Calculated properties

[r2SCAN+rVV10] N4 Nb1 Ti1 W2 in #38, N-site O (next to 2 Nb, 1 Ti and 3 W), substituted fraction x = 1/12: density of electronic states g(E) within roughly 0.4 eV on either side of the Fermi level = 0.345 states/eV per atom
[PBEsol] Ag1 Al4 in #139, (101) slab, 5.7 Å thick film (remark: doubtful): density of electronic states g(E) within roughly 0.2 eV on either side of the Fermi level = 0.313 states/eV per atom
[HSE06] NiCo2Se4 in I41/amd, S substituting for Se, 1 in 16 (remark: doubtful: it includes the strain energy of another functional's geometry): substitution energy E_sub = -0.13 eV
[PBEsol] ordered In0.75Ga0.25P0.25As0.75 in #156, (11-20) slab, 4.2 Å thick film: conduction band minimum below the vacuum level = 3.68 eV